{"compound": "Ta5Mn4Rh", "space_group": "P4/mmm", "method": "r2SCAN", "ΔHf [eV per atom]": -0.16}